CdHg2S3 [I-4m2] / HSE / mean atomic volume 25.8 A^3/atom
BaSrTi2O6 [P4mm] / r2SCAN+rVV10 / mean atomic volume 12.3 A^3/atom